Crystal & Symmetry & Case & Theory & Result \\
\hline
Pb5Hf4ZrO15 & R-3 & neutral O vacancy, O-rich & DFT (r2SCAN) & formation energy E$_{f}$ 5.5 eV \\
LiBa3TeF5 & P4/nmm & (104) surface & DFT (r2SCAN) & semilocal ionisation potential IP = E$_{vac}$ − E$_{V}$ 4.06 eV; electron affinity (semilocal DFT) 0.91 eV \\